DFT results

LaNaO$_7$Ta$_2$ (Cmc2$_1$, No. 36) by HSE → computed smallest direct gap 4.84 eV
AsNi$_3$Sb (Amm2, No. 38) by r²SCAN → computed VBM–CBM gap 0.00 eV
Ag$_3$F$_6$In (P4$_2$/mcm, No. 132) by HSE → computed smallest direct gap 2.26 eV
Ca$_2$Rh$_3$Si (R$\bar{3}$m, No. 166) by r²SCAN → average volume per atom 17.1 A^3/atom
BaHgO2 (R-3m) by r²SCAN → bulk modulus B$_0$ 52 GPa
BeCa$_7$MgMn$_{15}$P$_{16}$ (P1, No. 1) by r²SCAN → E$_{form}$ -0.93 eV/atom
B$_3$CsMg$_4$N$_6$ (C2/m, No. 12) by r²SCAN → E$_{form}$ -0.99 eV/atom
As$_4$CdGe$_2$Zn (I$\bar{4}$, No. 82), nonmagnetic calculation by HSE → E$_{form}$ -0.17 eV/atom
NiPtAl2 (Fm-3m), (110) surface, sites: 2 by RPA, on RPBE's structures → CO adsorption energy E$_{ads}$ calculated within the random-phase approximation (RPA) -0.69 eV
BaUP2 (R-3m) by r²SCAN (remark: the magnetic order is undecided) → maximum on-site magnetic moment 2.00 μB, magnetisation μ$_{0M}$ 0.20 T, magnitude of the spin polarisation of the Fermi-level density of states 96 %
LiSe$_2$Si (P$\bar{1}$, No. 2) by r²SCAN → E$_{form}$ -0.85 eV/atom
BaGeNa$_2$Te$_4$ (I$\bar{4}$2m, No. 121), (110) surface plane by r²SCAN+rVV10 → VBM depth below vacuum 4.31 eV